At the SevenNet-0 (machine-learned potential) level, BaSrNb$_{4}$O$_{12}$ in P2/m (remark: doubtful: the cell and its end members may not have kept one structure) shows an energy of mixing from BaNb2O6 and SrNb2O6 in the Pbam structure of 3.558 meV/atom.